Calculated properties

LiBa4OsO4(BO3)2 in I-42m; r²SCAN; cell volume per atom: 14.1 Å3/atom
F₇FeSe in No. 15; r2SCAN+U+rVV10; crystal density: 3.41 g/cm^3; E_compound − E_competing phases: 97 meV atom⁻¹